First-principles data

Calculations on triclinic Al2SnI4Br2 (P1) with SOGGA11 (remark: doubtful: it includes the strain energy of another functional's geometry) yield a formation energy of -0.6 eV per atom. Calculations on the point defect Sb(S) (site 2 of 3) in monoclinic ordered ZrS1.5Te0.5 (C2/m) (1-in-18 replacement) with rev-vdW-DF2 (remark: doubtful: it includes the strain energy of another functional's geometry) yield a substitution energy of 2.7 eV. With HSE06 hybrid DFT, we obtain for the (001) surface of Pt6Cu5As (Immm) (5.9 Å film) (remark: doubtful) a density of states within about 0.2 eV of the Fermi level of 0.346 states/eV per atom. With HSE06 hybrid DFT, we obtain for a neutral Bi vacancy (site 2 of 2) in TiBi2FeO6 (R3) (30-atom cell) a net spin moment of the cell of 15 μB and a largest spin moment on one atom of 4.181 μB.